First-principles data

Crystal, Space group, System, Functional, Remark, Result, experimental value
monoclinic C10H4Br2N4S4, P21/c, -, TASK, -, mean electron mass 1.93 m_e, -
cubic Co1 In1 Ru1 Zr1, F-43m, -, vdW-DF2, doubtful: it includes the strain energy of another functional's geometry, energy of formation -0.11 eV/atom, -
monoclinic Fe1 Nb2 S6, Cm, -0.8% [010] uniaxial strain, r2SCAN+D3(BJ), -, "energy relative to the unstrained cell 0.555 meV/atom; uniaxial stress, positive in tension -1.230 GPa", -
tetragonal O1 Sn1, I4/m, +1.2% equibiaxial strain in (100), HSE06, -, calculated band gap 1.63 eV, unstrained O1 Sn1 (P4/nmm): band gap 0.7 eV